First-principles data

bare rutile TiO2(110), ordered monolayer of the thiol C12H26S (R-SH → RS* + H*, R = dodecyl, H* on a surface anion) by rev-vdW-DF2 (remark: not checked against measurements; sensitive to the slab's thickness; a small difference, which magnifies errors; at one density or more, not every molecule is bonded to the surface; at one density or more, protons moved, so the layer isn't quite the equation's product) -> ΔE per added molecule (3.49 → 5.23 molecules/nm², ΔE < 0 favorable) -1.1 eV
Si(111), with one F on each top Si atom, recoil ejection of F from the surface, kick along the outward normal to the F atom, which has 1 F-Si bond to the surface and is outermost, 1.15 nm² cell at 0 K, one trajectory after a recoil of 6.78 eV by r2SCAN molecular dynamics -> backward pull on the F atom 6.83 fs into the trajectory 4.33 eV/Å, backward pull on the F atom 15.27 fs into the trajectory 3.20 eV/Å, backward pull on the F atom 24.36 fs into the trajectory 2.01 eV/Å, backward pull on the F atom 38.66 fs into the trajectory 1.00 eV/Å, backward pull on the F atom 57.01 fs into the trajectory 0.35 eV/Å
monoclinic HfO2 (P21/c), H_i-F_O pair, charge -1, spin 1/2, on the O site with 3 Hf at a mean 2.08 Å, about C1 symmetry, nucleus: Hf with 7 O at 2.05 to 2.26 Å, 3.41 Å from the atom with the most spin by HSE (remark: this charge is never the stable one) -> integrated spin magnetization in the atom's Voronoi volume 0.015 electrons, atomic s spin population ρ_s (PAW sphere) 0.001 electrons, N_d↑ − N_d↓ in the atom's PAW sphere 0.014 electrons
rock salt GaN with Lu on 41.7% of the cation sites, stress-free, one quasi-random Ga28Lu20N48 cell by HSE06 on r2SCAN+rVV10 geometries (remark: the same calculation in r2SCAN+rVV10 missed its lab check) -> energy above the wurtzite phase 358.3 meV per formula unit